DFT-r2SCAN predicts that a Ga atom (bonded to 4 O; 3.51 Å from the defect) at an O vacancy holding two H (charge +2; as one H on metal and a hydroxyl; the missing O was bonded to 1 In, 1 Ga and 2 Zn; nearest metals Ga at 1.9 Å, Zn at 2.1 Å, Zn at 2.5 Å, In at 2.6 Å and Ga at 3.5 Å) in non-crystalline InGaZnO$_{4}$ formed by cooling at 3 kelvin per picosecond (remark: not checked against measurements; a learned potential made the glass; includes a lasting rearrangement of the glass; without the cell's charged background, about 0.2 eV higher per unit of positive charge; with the core hole its sign may differ) has an initial-state Ga 1s binding-energy shift (relative to its element's mean in the defect-free film) of 0.00 eV and an initial-state Ga 1s binding-energy shift (relative to the same atom without the defect) of 0.28 eV.